Computed values

Compound & Symmetry & System & Theory & Zero-phonon line (ZPL) for electron capture at q = 0 [eV] & Relaxation energy E$_{rel}$ (electron capture, initial charge 0) [eV] & avg. phonon energy (e⁻ capture at q = 0) [meV] & HR factor S, lower limit (e⁻ capture, charge state 0) & Classical ΔE$_b$ for nonradiative electron capture at charge 0 [eV] & Emission peak energy for radiative electron capture in charge state 0 [eV] \\
\hline
As2SeS2 & P21/c & Ge on As's site, site 4e at 0.29 0.67 0.98 & r2SCAN+rVV10 with HSE06 band edges & 1.06 & 0.35 & 30 & 11.5 & 0.36 & 0.71 \\